First-principles data

## Ir2Mg4GeSi [P-6m2], germanium-site gallium (GaGe), sublattice concentration 1/4
LDA+SOC results
remark: doubtful: it includes the strain energy of another functional's geometry
substitution energy: 0.16 eV